r2SCAN + Boltzmann transport with a constant relaxation time predicts that monoclinic AgMo6Te6 (#12) (structure optimized with r2SCAN, axes chosen so that a > c > b) (remark: this method missed its lab check on Hall coefficients for a constant mean free path; without dispersion, so weakly bound layers or chains may lie too far apart; the mean Hall coefficient's sign depends on the scattering that is assumed; so anisotropic that a polycrystal's value can lie far from the mean) has an ordinary weak-field Hall coefficient at 295 K (negative if electron-like) (averaged over directions) of -2.12 ×10⁻¹⁰ m³/C. HSE06 + Boltzmann transport with a constant mean free path predicts that cubic NaPd3O4 (#223) (relaxed using the r2SCAN functional) (remark: the same calculation in r2SCAN missed its lab check) has an ordinary weak-field Hall coefficient at 295 K (negative if electron-like) of 0.994 ×10⁻¹⁰ m³/C. LAK + Boltzmann transport with a constant mean free path predicts that B19 MoRh (Pmma) (r2SCAN structure, axes b < a < c) (remark: the same calculation in r2SCAN missed its lab check; the lattice has imaginary phonons at 295 K in one or more functionals) has an ordinary weak-field Hall coefficient at 295 K (negative if electron-like) (field along a) of 1.75 ×10⁻¹⁰ m³/C, an ordinary weak-field Hall coefficient at 295 K (negative if electron-like) (field along b) of 1.70 ×10⁻¹⁰ m³/C, an ordinary weak-field Hall coefficient at 295 K (negative if electron-like) (field along c) of 0.581 ×10⁻¹⁰ m³/C and an ordinary weak-field Hall coefficient at 295 K (negative if electron-like) (averaged over directions) of 1.34 ×10⁻¹⁰ m³/C. HSE06 + Boltzmann transport with a constant relaxation time predicts that hexagonal PdBi (#194) (relaxed using the r2SCAN functional) (remark: the same calculation in r2SCAN missed its lab check on Hall coefficients for a constant mean free path) has an ordinary weak-field Hall coefficient at 295 K (negative if electron-like) (field along a) of -0.879 ×10⁻¹⁰ m³/C, an ordinary weak-field Hall coefficient at 295 K (negative if electron-like) (field along c) of -1.49 ×10⁻¹⁰ m³/C and an ordinary weak-field Hall coefficient at 295 K (negative if electron-like) (averaged over directions) of -1.08 ×10⁻¹⁰ m³/C. HSE06 + Boltzmann transport with a constant mean free path predicts that orthorhombic TaIrSi (#62) (r2SCAN-relaxed structure, b < a < c) (remark: the same calculation in r2SCAN missed its lab check; a component's sign depends on the scattering that is assumed) has an ordinary weak-field Hall coefficient at 295 K (negative if electron-like) (field along a) of -2.91 ×10⁻¹⁰ m³/C, an ordinary weak-field Hall coefficient at 295 K (negative if electron-like) (field along b) of 4.97 ×10⁻¹⁰ m³/C, an ordinary weak-field Hall coefficient at 295 K (negative if electron-like) (field along c) of -13.2 ×10⁻¹⁰ m³/C and an ordinary weak-field Hall coefficient at 295 K (negative if electron-like) (averaged over directions) of -3.70 ×10⁻¹⁰ m³/C. r2SCAN with spin–orbit coupling + Boltzmann transport with a constant relaxation time predicts that tetragonal YZn12 (#139) (relaxed using the r2SCAN functional) (remark: the same calculation in r2SCAN missed its lab check on Hall coefficients for a constant mean free path; the mean Hall coefficient's sign depends on the scattering that is assumed) has an ordinary weak-field Hall coefficient at 295 K (negative if electron-like) (field along a) of -2.10 ×10⁻¹⁰ m³/C, an ordinary weak-field Hall coefficient at 295 K (negative if electron-like) (field along c) of 0.779 ×10⁻¹⁰ m³/C and an ordinary weak-field Hall coefficient at 295 K (negative if electron-like) (averaged over directions) of -1.14 ×10⁻¹⁰ m³/C. r2SCAN with spin–orbit coupling + Boltzmann transport with a constant relaxation time predicts that tetragonal La2IrIn8 (#123) (relaxed using the r2SCAN functional) (remark: the same calculation in r2SCAN missed its lab check on Hall coefficients for a constant mean free path; so anisotropic that a polycrystal's value can lie far from the mean) has an ordinary weak-field Hall coefficient at 295 K (negative if electron-like) (field along a) of -2.41 ×10⁻¹⁰ m³/C, an ordinary weak-field Hall coefficient at 295 K (negative if electron-like) (field along c) of -5.07 ×10⁻¹⁰ m³/C and an ordinary weak-field Hall coefficient at 295 K (negative if electron-like) (averaged over directions) of -3.30 ×10⁻¹⁰ m³/C. r2SCAN with spin–orbit coupling + Boltzmann transport with a constant mean free path gives hexagonal YRh3B2 (#191) (relaxed using the r2SCAN functional) (remark: the same calculation in r2SCAN missed its lab check; a component's sign depends on the scattering that is assumed; so anisotropic that a polycrystal's value can lie far from the mean) an ordinary weak-field Hall coefficient at 295 K (negative if electron-like) (field along a) of 1.29 ×10⁻¹⁰ m³/C, an ordinary weak-field Hall coefficient at 295 K (negative if electron-like) (field along c) of 0.043 ×10⁻¹⁰ m³/C and an ordinary weak-field Hall coefficient at 295 K (negative if electron-like) (averaged over directions) of 0.873 ×10⁻¹⁰ m³/C. HSE06 + Boltzmann transport with a constant mean free path predicts that SrZn2Ge2 (I4/mmm) (r2SCAN structure) (remark: the same calculation in r2SCAN missed its lab check) has an ordinary weak-field Hall coefficient at 295 K (negative if electron-like) (field along a) of 4.28 ×10⁻¹⁰ m³/C, an ordinary weak-field Hall coefficient at 295 K (negative if electron-like) (field along c) of 1.24 ×10⁻¹⁰ m³/C and an ordinary weak-field Hall coefficient at 295 K (negative if electron-like) (averaged over directions) of 3.26 ×10⁻¹⁰ m³/C. r2SCAN with spin–orbit coupling + Boltzmann transport with a constant relaxation time predicts that ThCr2Si2-type YIr2Si2 (relaxed using the r2SCAN functional) (remark: the same calculation in r2SCAN missed its lab check on Hall coefficients for a constant mean free path) has an ordinary weak-field Hall coefficient at 295 K (negative if electron-like) (field along a) of 5.67 ×10⁻¹⁰ m³/C, an ordinary weak-field Hall coefficient at 295 K (negative if electron-like) (field along c) of 4.21 ×10⁻¹⁰ m³/C and an ordinary weak-field Hall coefficient at 295 K (negative if electron-like) (averaged over directions) of 5.19 ×10⁻¹⁰ m³/C. r2SCAN with spin–orbit coupling + Boltzmann transport with a constant mean free path gives D023 Pd3In (relaxed using the r2SCAN functional) (remark: the same calculation in r2SCAN missed its lab check) an ordinary weak-field Hall coefficient at 295 K (negative if electron-like) (field along a) of 15.7 ×10⁻¹⁰ m³/C, an ordinary weak-field Hall coefficient at 295 K (negative if electron-like) (field along c) of 1.26 ×10⁻¹⁰ m³/C and an ordinary weak-field Hall coefficient at 295 K (negative if electron-like) (averaged over directions) of 10.9 ×10⁻¹⁰ m³/C. PBEsol + Boltzmann transport with a constant mean free path gives hexagonal SrGa2 (#191) (relaxed using the r2SCAN functional) (remark: the same calculation in r2SCAN missed its lab check; the mean Hall coefficient's sign depends on the scattering that is assumed; so anisotropic that a polycrystal's value can lie far from the mean) an ordinary weak-field Hall coefficient at 295 K (negative if electron-like) (field along a) of -4.29 ×10⁻¹⁰ m³/C, an ordinary weak-field Hall coefficient at 295 K (negative if electron-like) (field along c) of 9.72 ×10⁻¹⁰ m³/C and an ordinary weak-field Hall coefficient at 295 K (negative if electron-like) (averaged over directions) of 0.382 ×10⁻¹⁰ m³/C. LAK + Boltzmann transport with a constant mean free path predicts that LuGe2 (Cmcm) (r2SCAN structure, axes c < a < b) (remark: the same calculation in r2SCAN missed its lab check; so anisotropic that a polycrystal's value can lie far from the mean) has an ordinary weak-field Hall coefficient at 295 K (negative if electron-like) (field along a) of 2.42 ×10⁻¹⁰ m³/C, an ordinary weak-field Hall coefficient at 295 K (negative if electron-like) (field along b) of 1.20 ×10⁻¹⁰ m³/C, an ordinary weak-field Hall coefficient at 295 K (negative if electron-like) (field along c) of 5.34 ×10⁻¹⁰ m³/C and an ordinary weak-field Hall coefficient at 295 K (negative if electron-like) (averaged over directions) of 2.99 ×10⁻¹⁰ m³/C. HSE06 + Boltzmann transport with a constant relaxation time predicts that hcp Zn (P63/mmc) (r2SCAN structure) (remark: the same calculation in r2SCAN missed its lab check on Hall coefficients for a constant mean free path; a component's sign depends on the scattering that is assumed) has an ordinary weak-field Hall coefficient at 295 K (negative if electron-like) (field along a) of -0.528 ×10⁻¹⁰ m³/C, an ordinary weak-field Hall coefficient at 295 K (negative if electron-like) (field along c) of 2.13 ×10⁻¹⁰ m³/C and an ordinary weak-field Hall coefficient at 295 K (negative if electron-like) (averaged over directions) of 0.358 ×10⁻¹⁰ m³/C. r2SCAN + Boltzmann transport with electron-phonon scattering predicts that B2 CaTl (remark: this method missed its lab check on Hall coefficients for a constant mean free path) has an ordinary weak-field Hall coefficient at 295 K (negative if electron-like) of 0.431 ×10⁻¹⁰ m³/C and a phonon-limited Hall mobility at 295 K of 2.7 cm²/(V s). r2SCAN with spin–orbit coupling + Boltzmann transport with a constant relaxation time gives LaPdSn (P-62m) (r2SCAN structure) (remark: the same calculation in r2SCAN missed its lab check on Hall coefficients for a constant mean free path; so anisotropic that a polycrystal's value can lie far from the mean) an ordinary weak-field Hall coefficient at 295 K (negative if electron-like) (field along a) of 6.93 ×10⁻¹⁰ m³/C, an ordinary weak-field Hall coefficient at 295 K (negative if electron-like) (field along c) of -23.8 ×10⁻¹⁰ m³/C and an ordinary weak-field Hall coefficient at 295 K (negative if electron-like) (averaged over directions) of -3.32 ×10⁻¹⁰ m³/C.